First-principles data

Calculations on an aluminum–nitrogen defect pair (Al_Mg–N_O) in B1 magnesium monoxide (charge +1, spin 1/2, about C2v symmetry, nucleus: Mg with 5 O at 2.10 to 2.11 Å and 1 N at 2.24 Å, 2.24 Å from the atom with the most spin) with DD-PBE0 on HSE06 geometries yield a ²⁵Mg nuclear quadrupole coupling constant of 0.96 MHz and a net spin within the atom's Voronoi cell of -0.003 electrons.